Relaxed structures from a DFT study of InAlP2 (P-4m2) with Se on 3.12% of the P sites (6.8×10²⁰ cm⁻³); ordered alloy, periodic array of neutral dopants, at the undoped r2SCAN lattice

They can include metastable forms, forms that only their symmetry keeps from distorting, and reference structures, such as a clean host or a free molecule. Many lattices were held, and may come from another functional.

A doped cell (16 Al, 16 In, 31 P and 1 Se atoms), relaxed in r2SCAN on the undoped crystal's lattice:
64
Lattice="0 0 -11.3876 8.0328 8.0328 5.6938 8.0328 -8.0328 -5.6938" pbc="T T T"
Se 8.034 -6.017 -15.538
P 6.026 -4.007 -12.933
P 10.042 -4.007 -12.935
In 8.035 -4.011 -11.381
P 8.033 -6.023 -9.836
P 4.017 -2.005 -9.835
P 8.035 -2.005 -9.834
P 12.051 -2.005 -9.835
P 4.035 2.01 -9.845
P 8.034 2.01 -9.839
P 12.034 2.01 -9.845
Al 6.025 -6.023 -8.556
Al 2.018 -2.006 -8.54
Al 6.025 -1.998 -8.549
Al 10.043 -1.997 -8.549
Al 14.049 -2.008 -8.539
Al 2.12 2.009 -8.465
Al 6.035 2.01 -8.537
Al 10.033 2.01 -8.538
Al 13.949 2.011 -8.465
P 5.996 -4.016 -7.265
P 10.072 -4.016 -7.268
P 2.01 -0.005 -7.238
P 6.028 0.001 -7.249
P 10.039 0.001 -7.25
P 14.057 -0.005 -7.239
P 6.027 4.018 -7.247
P 10.041 4.019 -7.249
In 8.035 -3.857 -5.814
In 4.029 0.006 -5.693
In 8.033 0.011 -5.695
In 12.039 0.005 -5.694
In 4.026 4.017 -5.692
In 8.034 4.01 -5.695
In 12.041 4.017 -5.691
P 4.018 -2.006 -4.143
P 8.034 -2 -4.127
P 12.051 -2.005 -4.143
P 4.018 2.011 -4.142
P 8.034 2.01 -4.133
P 12.05 2.011 -4.142
P 8.033 6.021 -4.128
Al 2.01 2.01 -2.863
Al 6.016 -2.005 -2.846
Al 10.052 -2.004 -2.847
Al 6.023 2.01 -2.845
Al 10.045 2.011 -2.846
P 2.037 0.004 -1.572
P 6.031 0 -1.558
P 10.038 0.001 -1.559
P 14.029 0.003 -1.572
P 6.03 4.02 -1.558
P 10.039 4.02 -1.558
In 4.032 -0.003 -0.002
In 8.035 0 -0.002
In 12.035 -0.003 -0.002
In 4.031 4.024 0
In 8.035 4.02 -0.003
In 12.036 4.024 0
In 8.033 8.03 0.008
P 8.034 6.025 1.555
Al 6.025 6.016 2.84
Al 10.043 6.018 2.839
In 8.033 7.885 5.578
